We ran PET-OMat-S (machine-learned potential) on ZrTaV2Ge2 (space group P4mm) and found that its elastic constant C44 is 94.80 GPa, its highest zone-centre vibration of the computed cell is 306.4 cm⁻¹ and its Poisson's ratio (Hill average) is 0.358.